Simulation summary

Formula, Space group, System, Theory, Remark, Smallest-magnitude principal value of the ¹H hyperfine tensor [MHz], Median-magnitude eigenvalue of A(¹H) [MHz], ¹H principal hyperfine coupling constant (largest in magnitude) [MHz]
zincblende SiGe, No. 216, "point defect H_i, an ordered alloy, charge 0, spin 1/2, about C3v symmetry, nucleus: H with 1 Si at 1.58 Å, part of the defect, 4.33 Å from the atom with the most spin", HSE06, "this charge is never the stable one; probably depends on the cell's size; sensitive to the k-mesh; rough, as it's sensitive to the k-mesh", 111, 111, 112
α-aluminum oxide, No. 167, "Cl_O-H_i pair, charge +1, spin 1/2, about C1 symmetry, nucleus: H with 2 Al at 1.83 to 1.93 Å and 6 O at 2.00 to 2.09 Å, part of the defect and with the most spin", HSE06, this charge is never the stable one, 1385, 1385, 1414